Calculated properties

Within scalar-relativistic LDA, the isolated neutral He–He diatomic system (lowest electronic state found, head-on collision, by centre-of-mass energy) (remark: the same calculation in r2SCAN missed its lab check on noble gases' repulsion below 80 eV) is found to have a distance of closest approach (at 1 eV) of 1.301 Å, a distance of closest approach (at 3 eV) of 1.049 Å, a distance of closest approach (at 10 eV) of 0.751 Å, a distance of closest approach (at 30 eV) of 0.4663 Å, a distance of closest approach (at 100 eV) of 0.2319 Å and a distance of closest approach (at 300 eV) of 0.1159 Å. the gas-phase dissociative electron attachment e⁻ + Rh(C5Me5)(cod) → Rh(cod)⁻ + C5Me5 (cod: 1,5-cyclooctadiene) was studied in PBE0-D3(BJ)//ωB97X-D3(BJ) (remark: not checked against measurements; a ground state's spin is unsure), where its thermochemical threshold energy at 0 K equals 3.85 eV. Within r²SCAN + T-matrix and Boltzmann transport, Cl_{i} in diamond (C) (charge +1, no free-carrier scattering, 1e20 defects/cm³) (remark: this method missed its lab check on dopants that give free carriers) is found to have a mean phonon-defect scattering rate (4 THz) of 3.9 ns⁻¹, a mean phonon-defect scattering rate (6 THz) of 280 ns⁻¹, a mean phonon-defect scattering rate (8 THz) of 34 ns⁻¹, a mean phonon-defect scattering rate (12 THz) of 210 ns⁻¹, a mean phonon-defect scattering rate (16 THz) of 150 ns⁻¹ and a mean phonon-defect scattering rate (24 THz) of 170 ns⁻¹. Within CCSD(T)//ωB97X-D3(BJ) (ωB97X-V for some structures), the gas-phase ligand exchange MoCl4 + SiH2Cl2 → MoHCl3 + SiHCl3 (remark: not checked against measurements; its basis overbinds saddles with such heavy atoms, so the barrier is probably too low) is found to have an activation enthalpy at 298 K (from separated reactants, triplet path) of 85.7 kJ/mol. Within DD-PBE0 on HSE06 geometries, O on As's site next to a vacancy of Ga in zinc-blende GaAs (F-43m) (charge 0, spin 1, about Cs symmetry, nucleus: As with 3 Ga at 2.44 to 2.47 Å, 3.61 Å from the atom with the most spin) is found to have a quadrupole coupling eQVzz/h of ⁷⁵As of 61.4 MHz and a net spin on the atom (in its Voronoi cell) of 0.316 electrons. Zr on Hf's site in 1T-HfS2 (P-3m1) was studied in DD-RSH-CAM, where its only stable charge equals 0.00 e. the reaction N(CH3)2* → CH3NCH2* + H* on Mo(110) was studied in harmonic transition-state theory on RPBE//rev-vdW-DF2, where its log10 of the forward rate constant in s⁻¹ (200 °C) equals 6.1, its log10 of the forward rate constant in s⁻¹ (300 °C) equals 7.3, its log10 of the forward rate constant in s⁻¹ (400 °C) equals 8.1 and its log10 of the backward rate constant in s⁻¹ (300 °C, per site at unit coverages) equals 0.5. A neutral P atom on Si's site in H-passivated Si(001)-(2×1) with +3.0% biaxial in-plane strain (2.51 nm² cell) was studied in rev-vdW-DF2//r²SCAN+rVV10 (remark: r2SCAN+rVV10 missed its lab check), where its segregation energy from the ninth atomic layer to the top atomic layer (negative if favourable) equals 0.03 eV, its segregation energy from the ninth atomic layer to the second atomic layer (negative if favourable) equals -0.09 eV, its segregation energy from the ninth atomic layer to the third atomic layer (between the dimer rows) (negative if favourable) equals 0.23 eV, its segregation energy from the ninth atomic layer to the third atomic layer (under a dimer row) (negative if favourable) equals -0.23 eV, its segregation energy from the ninth atomic layer to the fourth atomic layer (between the dimer rows) (negative if favourable) equals 0.12 eV and its segregation energy from the ninth atomic layer to the fourth atomic layer (under a dimer row) (negative if favourable) equals -0.15 eV.